DFT results

HSE06-D3(BJ)//r2SCAN+rVV10 predicts that the reaction Si-H* + TiI4 → Si-TiI3* + HI on silicon (100) surface, 2×1 dimer reconstruction, with one hydrogen atom on each dimer atom (1.18 nm² cell) (remark: r2SCAN+rVV10 missed its lab check on barriers) has an activation barrier from the adsorbed state of 1.41 eV and a transition-state level, with the zero of energy at the separated reactants of 0.60 eV. HSE06-D3(BJ)//r2SCAN+rVV10 with a ωB97M-V cluster correction gives the etch step (*O)2SiF2 + HF(g) + HF(g) → (*O)SiF3 + *OH + HF(g) (HF breaking the Si-O back bond, with a second HF as the proton's relay; once the site has reacted with 1 HF) on amorphous SiO₂ terminated with free OH groups at 1.4 per nm² (at the Si that starts bonded to F at 1.58, F at 1.58, O at 1.59 and O at 1.60 Å, whose 1.60 Å bond breaks, 1.45 nm² cell) (remark: r2SCAN+rVV10 missed its lab check on barriers; a lower adsorbed state, with the proton already passed, may exist; one patch of a glass that a learned potential made; one site of one small amorphous model; the surface is metastable, as it has a lower form) an activation energy from the adsorbed state of 0.75 eV.